Simulation summary

| compound | symmetry | system | method | calculated band gap [eV] |
|---|---|---|---|---|
| tetragonal CsSrH₂F | P4/mmm | +3% equibiaxial strain in (001) | hybrid DFT (HSE06) | 3.8 |
| trigonal Li₃LuSc₂Te₆ | P3̄1m | - | hybrid DFT (HSE06) | 1.4 |